calcium zinc fluoride (Ca2ZnF6) (space group P-3m1, no. 164)
functional: r²SCAN
average volume per atom: 11.6 Å^3/atom